* a-InGaZnO4 at a low density of 5.53 g/cm³, O atom (bonded to 1 In, 1 Ga and 1 Zn; 3.11 Å from the defect) at an O vacancy holding two H (charge 0; as two H on metals; the missing O was bonded to 1 In and 2 Ga; nearest metals Ga at 1.6 Å, In at 2.2 Å, Ga at 2.5 Å, Zn at 2.9 Å and Ga at 3.6 Å): r²SCAN (remark: not checked against measurements; a learned potential made the glass; with the core hole its sign may differ) initial-state O 1s binding-energy shift (relative to its element's mean in the defect-free film) -0.26 eV, initial-state O 1s binding-energy shift (relative to the same atom without the defect) -0.21 eV